Computed values

FeNiPt2 in P4/mmm, neutral Fe vacancy, Fe-rich; r²SCAN; formation energy: 1.4 eV
CeCuSb2 in P4/nmm, (100) surface, ending in CeCuSb2 over CeCuSb2; r²SCAN; surface energy: 0.9 J/m2